r²SCAN on r²SCAN+rVV10 geometries predicts that a free-standing (-111) film of 6 cation layers cut from monoclinic (P21/c) Hf0.5Zr0.5O2 (Hf and Zr in alternate planes, bare, doped with 2 Dy for Hf and 1 O vacancy per 44 Å² cell, dopants in the outermost cation layer) (remark: the same calculation in r2SCAN+rVV10 missed its lab check) has a Dy segregation energy from the middle of the slab, negative values favourable of -1.034 eV per Dy.